formula & system & method & remark & result \\
\hline
Ta_Ti in C49-TiSi$_{2}$(021) (Si termination, site depth 4.2 Å) & cell axes ordered a < c < b & RPBE on rescaled rev-vdW-DF2 geometries & the same calculation in rev-vdW-DF2 missed its lab check on pure metals; the real surface would probably be partly covered by its own adatoms & Ta-for-Ti substitution energy vs. solid tantalum and titanium 0.46 eV; ΔE$_{seg}$ (this site minus the equivalent site at 4.5 Å depth) -0.07 eV \\
an extra F atom in amorphous Ta50Si20N30 & in one cell, at the highest saddle of the easiest endless path, with nearby atoms Ta 2.02, Si 2.27, Ta 2.36, Ta 2.50 Å away & r²SCAN & a learned potential made the glass & Bader atomic charge q(F) -0.86 e; approximate partial volume of F 11.1 Å3; largest single-atom displacement in the host matrix (species: Ta) 0.51 angstrom \\